With HSEsol, we obtain for InZr$_2$N$_2$ in P4/nmm, No. 129 an E$_{form}$ of -1.5 eV/atom.
With r²SCAN, we obtain for the (211) HfZr$_2$S surface in P4$_2$/n, No. 86 a work function φ of 3.6 eV.
Calculations on the (010) surface of Cs2Pt4Ge3Si in Cmcm with RPBE yield a work function φ of 1.4 eV.
With r²SCAN, we obtain for Hf$_2$TaGe$_2$ in P4/mbm, No. 127 a density ρ of 12.70 g/cm3, a ΔE vs. competing phases of -7 meV/atom, an atomisation energy per atom of 6.39 eV/atom and a density of states at the Fermi level of 0.33 per eV per atom.
Calculations on NaScSiO$_4$ in Pnma, No. 62 with HSE yield a net spin moment of 0.0 μB/atom.
Calculations on divanadium pentoxide in P4mm, No. 99 (metal: Li, role: cathode, start: crystal) with HSE yield a Li storage capacity down to 1.5 V of 442 mAh/g and a relative volume change upon reaction with lithium down to 1.5 V of -3 %.
Calculations on yttrium metaborate in P2$_1$/c, No. 14 with r²SCAN yield an E$_{form}$ of -3.0 eV/atom.
Calculations on Ti$_2$NbB$_4$ in Imm2, No. 44 with r²SCAN yield a density ρ of 5.54 g/cm3, a ΔE vs. competing phases of 0 meV/atom, an atomisation energy per atom of 6.78 eV/atom and a density of states at the Fermi level of 0.26 per eV per atom.